With optB88-vdW, we obtain for La<sub>2</sub>NiPd<sub>3</sub>As<sub>4</sub> (C222) (remark: doubtful: it includes the strain energy of another functional's geometry) an energy of mixing from LaNi2As2 and LaPd2As2 in the I4/mmm structure of 13.09 meV/atom.